{"compound": "Fe5Ir", "space_group": "C2/m, #12", "method": "r²SCAN", "formation energy from the elements [eV/atom]": -0.12}
{"compound": "Ru4Al3Ge", "space_group": "P4/mmm, #123", "method": "PET-OMat-S (machine-learned potential)", "formation energy from the elements [eV/atom]": -0.54}